DFT results

## amorphous InGaZnO₄ generated with a cooling rate of 3 K/ps, O atom (bonded to 4 In; 3.82 Å from the defect) at interstitial H (charge +1; as a hydroxyl; nearest metals Ga at 2.3 Å, Ga at 2.6 Å, In at 2.8 Å, In at 3.1 Å and In at 3.1 Å)
LAK on r2SCAN geometries results
remark: such values missed their lab check; a learned potential made the glass
¹⁷O C_Q: 2.76 MHz

## one Ga atom on free-standing graphene with a divacancy whose 4 rim atoms are replaced by O, at the transition state for passing through
r2SCAN+rVV10 results
atom–sheet distance, measured from the sheet's mid-plane: 0.13 Å
net Bader charge of Ga: 1.18 e
local magnetic moment on the Ga atom from Hirshfeld partitioning: 0.52 μB
net magnetic moment (spin): 1 μB
shortest Ga-O distance: 1.91 Å
shortest Ga-C distance: 1.95 Å

## clean Co(0001) vs. SiOCH modelled as methylated a-SiO₂ with 2.8 Si-CH₃/nm² and 1.4 OH/nm², initial uptake of tricarbonyl(2,3-dimethylbutadiene)ruthenium with no inhibitor, precursor at 10 Pa
transition-state theory on optB88-vdW//r2SCAN+rVV10 (no better than guessing on published processes) results
remark: r2SCAN+rVV10 missed its lab check on sticking probabilities; first steps on ideal surfaces, not a film's selectivity; one patch of a glass that a learned potential made; the limits are for a further step that takes 1 s or no time; the slab may have a lower form; this approach missed its lab check on selectivity; uptake on Co(0001) may be too high; uptake on SiOCH may be too low
lower limit of log10 r_uptake(Co(0001)) − log10 r_uptake(SiOCH) at 250 °C: 9.7
lower limit of log10 r_uptake(Co(0001)) − log10 r_uptake(SiOCH) at 350 °C: 9.2
upper limit of log10 of the uptake rate on Co(0001) over that on SiOCH at 250 °C: 11.5
upper limit of log10 of the uptake rate on Co(0001) over that on SiOCH at 350 °C: 11.7

## aqueous [Ru(C6H15NO3)(H2O)3]³⁺, octahedral, doublet, ligand bound by 2 alcohol OH and 1 amine N, protonated at alcohol O and coordinated alcohol O ×2; ligand, in any protonation state: triethanolamine
B3LYP-D4/C-PCM with no outer waters results
maximum harmonic vibrational wavenumber: 3790 cm^-1